Simulation summary

With r2SCAN Berry phase and orbital centroids, we obtain for (+1, 0)%-strained hexagonal BN with atoms B(0,0), B(1,0), B(1,1), N(0,-1), N(0,0) and N(1,1) replaced by C, N(2,1) by O and B(1,-1) by Be a Stark dipole of 3.71 D.

Calculations on Si: silicon with 1 B and 1 Sn added, and 3 Si removed, in charge state −1, structure 5f7128 with our DFT code (PBEsol) yield an energy from the start of -1.03 eV.

With r2SCAN meta-GGA, we obtain for the (1 0 -1) surface plane of tantalum diphosphide (TaP$_2$) (space group C2/m, No. 12) a work function of 5.32 eV.

Calculations on rhombohedral LiMg2MnH6 (space group R-3, no. 148) (spin polarization neglected) with r2SCAN meta-GGA yield an energy of formation of -0.27 eV per atom.

With PBE-D3(BJ), we obtain for AFI-type SiO2 at 370 K and 3 bar an energy above the quartz form of 9.4 kJ/mol per T.

Calculations on Pd$_3$Au/Ag/Pd(111) at 20 °C with VASP (RPBE) yield a d-band centre of -1.37 eV, a lowest exchange energy with the second layer of 0.06 eV, a CO adsorption energy of -1.50 eV and a CO coverage of 0.45 ML.

With r2SCAN+rVV10, we obtain for yttrium thorium nitride (Y$_6$Th$_2$N$_7$) (space group Fm-3m, No. 225) a density of 7.33 g/cm³, an energy above competing phases of 55 meV/atom, a cohesive energy of 6.64 eV/atom and a states at Fermi level of 0.26 per eV per atom.

Calculations on palladium platinum sulfide (PdPt$_3$S$_4$) (space group P4$_2$/m, No. 84) with r2SCAN+rVV10 yield a calculated least direct gap of 0.53 eV.